Calculated properties

the aqueous cleavage of the Si-O bond of Si(OSiH3)3-OH (a cluster model of SiO2) by HF with H3PO4, 3 further explicit waters, etchant at 1 mol/L, its parts already together, associative path; LC-ωPBE-D3(BJ)/SMD//B3LYP-D4 (remark: this method missed its lab check; the change with temperature is unreliable); log10 of the Eyring rate per bond in s⁻¹ (80 °C, 1 mol/L of preassociated etchant) 2.9; log10 of the Eyring rate per bond in s⁻¹ (160 °C, 1 mol/L of preassociated etchant) 2.7
clean RuAl(110) slab, C atom (bonded to N and 2 C; C-N 1.35 Å, C-C 1.41 to 1.43 Å) of intact adsorbed benzotriazole, areal coverage of 1.00 per square nanometer; r2SCAN ΔSCF on r2SCAN+rVV10 geometries (remark: not checked against measurements); core-level C 1s binding-energy shift (relative to C bonded to N and 2 C in gaseous benzotriazole, 1.36, 1.39 and 1.41 Å from its heavy neighbours, after adding the adsorbate-free surface's work function) -1.60 eV; initial-state part of the C 1s shift (relative to C bonded to N and 2 C in gaseous benzotriazole, 1.36, 1.39 and 1.41 Å from its heavy neighbours, after adding the adsorbate-free surface's work function) 1.33 eV; final-state (screening) part of the C 1s shift (relative to C bonded to N and 2 C in gaseous benzotriazole, 1.36, 1.39 and 1.41 Å from its heavy neighbours, after adding the adsorbate-free surface's work function) -2.93 eV
B at the Rh Σ3 (112)[1-10] symmetric tilt GB (fcc), one segregated atom for every 0.71 nm² of boundary; r2SCAN meta-GGA (remark: not checked against measurements); free-surface segregation energy from an interstitial site in bulk Rh (negative if bound) (solute at its most stable site on either fracture surface) -0.96 eV
O-covered Pt(111) at a coverage of 3.7 O atoms/nm², starting from the clean surface, reaction 1/2 O2(g) → O(surface), simulation cell with a 0.80 nm² cross-section parallel to the surface; r2SCAN+rVV10 (remark: this method missed its lab check; r2SCAN+rVV10's magnetism here may be an artefact); mean reaction energy (from zero up to this coverage) -1.35 eV; mean reaction energy (from 1.2 per nm² up to this coverage) -1.35 eV
free-standing (101) slab of polar orthorhombic (Pca21) Hf0.5Zr0.5O2 with 8 cation layers, polar axis c, Hf and Zr in alternate planes, at -1.5% biaxial strain, bare, faces named by its polarization as cut; r2SCAN+rVV10 (remark: this method missed its lab check; the film left that phase as it relaxed, and what it became depends on the search); change from the bulk in the spacing between cation layers 7 and 8 (counted from the polarization's positive face) -16.8 %
an adlayer of SiH on W(110), 1.14 nm² cell; rev-vdW-DF2; work function (14.1 per nm²) 3.97 eV; mean Bader charge per adsorbate (14.1 per nm²) -0.12 e
θ-CuAl2, Ag_Cu defect; RPBE (remark: not checked against measurements); lowest principal value of the elastic dipole (positive if it expands the crystal) 4.9 eV; middle principal value of the elastic dipole (positive if it expands the crystal) 4.9 eV; highest principal value of the elastic dipole (positive if it expands the crystal) 6.5 eV
gaseous Hf(OH)3, name: trihydroxohafnium; ωB97X-D3(BJ); Hf-O distance (center to ligand) 1.932 Å; O-Hf-O angle 120 degrees
non-crystalline In–Ga–Zn oxide with [In]:[Ga]:[Zn] = 4:2:3, Zn atom (neighbours O at 1.85, 1.90 and 1.95 Å; nearest metal Zn at 3.03 Å; 2.69 Å from the defect) at an O vacancy (charge +2; the missing O was bonded to 2 In, 1 Ga and 1 Zn; nearest metals Ga at 2.1 Å, In at 2.4 Å, In at 2.5 Å, Zn at 2.7 Å and In at 3.0 Å); HSE06 on r2SCAN geometries (remark: such values missed their lab check; a learned potential made the glass); quadrupole coupling C_Q of ⁶⁷Zn 55.0 MHz; field-gradient asymmetry η 0.40
a shorted capacitor of wurtzite Al0.75Sc0.25N (0001) between Zr(0001) electrodes, 8 cation planes thick, ordered alloy with zigzag chains of the rarer cation, hcp Zr strained to fit the film, single domain, planes counted from the interface that the polarization points away from; r2SCAN+rVV10 (remark: not checked against measurements; an interface reacted); density of states at the Fermi level in cation plane 1 0.082 per eV per cation; density of states at the Fermi level in cation plane 2 0.0056 per eV per cation; density of states at the Fermi level in cation plane 3 0.00080 per eV per cation; density of states at the Fermi level in cation plane 4 0.00011 per eV per cation; density of states at the Fermi level in cation plane 5 0.00024 per eV per cation; density of states at the Fermi level in cation plane 6 0.0012 per eV per cation
clean amorphous InGaZnO4, C atom (bonded to 3 H and N; C-N 1.47 Å) of intact adsorbed Sn(NMe2)4, areal coverage of 0.86 per square nanometer; HSE06 ΔSCF on r2SCAN+rVV10 geometries (remark: its lab check passed, but had no case like this; one small patch, and a learned potential made the glass); core-level C 1s binding energy (from the vacuum level of the adsorbate-free surface, calibrated to one measured line) 291.78 eV
the gas-phase ligand exchange Al(CH3CH(CH3)O)(CH3)2 + Si2H6 → AlH(CH3)2 + CH3CH(CH3)OSiH2SiH3; ωB97X-D3(BJ); Al-H distance (new bond in the first product) 1.59 Å; Al-H Mayer bond order (new bond in the first product) 0.94; Hirshfeld charge on the Al in the first product 0.55 e; Si-O distance (new bond in the second product) 1.65 Å; Si-O Mayer bond order (new bond in the second product) 1.14; Hirshfeld charge on the Si at the reaction site in the second product 0.29 e